First-principles data

Task: estimate the r²SCAN on HSE06 geometries result for Au on Si's site next to N on Si's site in diamond cubic Si [Fd-3m] (charge +1, spin 1/2, about C1 symmetry, nucleus: Si with 3 Si at 2.32 to 2.37 Å and 1 Au at 2.42 Å, 4.07 Å from the atom with the most spin) (remark: the isotropic part lacks core polarization).
Answer: ²⁹Si isotropic hyperfine coupling constant -58.5 MHz and A_dip(²⁹Si) (A∥ = A_iso + 2A_dip) -20.2 MHz